First-principles data

Calculations on In3GaAl2N6 (C2, #5) with PBEsol yield a m_e* of 0.13 m₀.
With HISS, we obtain for InGa2Al2P5 (Cm) (remark: doubtful) a m_e* of 0.34 m₀.